First-principles data

Within DFT-r2SCAN, C on N's site with added H near the interface of SiO2 on the polar faces of GaN (3.9 Å inside GaN from interface 1, SiO<sub>2</sub>/GaN on the (0001) Ga face) (remark: one site in one model; shallow levels aren't counted) is found to have a q (E<sub>VBM</sub> ≤ E<sub>F</sub> ≤ E<sub>CBM</sub>, GaN) of 0.00 e. an N dangling bond (backed by two Si and one Ga) with Se in place of the N near the interface of Si3N4 on the polar faces of GaN (1.4 Å into the amorphous Si3N4 from interface 1, the Ga face, (0001), of GaN against Si3N4) was studied in DFT-r2SCAN (remark: one site in one model; shallow levels aren't counted), where its q (E<sub>VBM</sub> ≤ E<sub>F</sub> ≤ E<sub>CBM</sub>, GaN) equals 0.00 e. Within DFT-r2SCAN, Al_Ga near the Al<sub>2</sub>O<sub>3</sub>/GaN(0001) interface (6.1 Å into GaN from interface 1, Ga-face GaN (0001) / Al<sub>2</sub>O<sub>3</sub>, 4-fold N coordination) (remark: one site in one model; shallow levels aren't counted) is found to have a q (E<sub>VBM</sub> ≤ E<sub>F</sub> ≤ E<sub>CBM</sub>, GaN) of 0.00 e. Within DFT-r2SCAN, a near-interface interstitial H atom in the Al<sub>2</sub>SiO<sub>5</sub>-on-GaN(0001) stack (in GaN, 0.3 Å from interface 2 on its N face (000-1) facing Al<sub>2</sub>SiO<sub>5</sub>, relaxed with 1 N bond(s) at charge +1 and 1 Si bond(s) at charge -1) (remark: one site in one model; shallow levels aren't counted) is found to have a q (E<sub>VBM</sub> ≤ E<sub>F</sub> ≤ E<sub>CBM</sub>, GaN) of 1 e.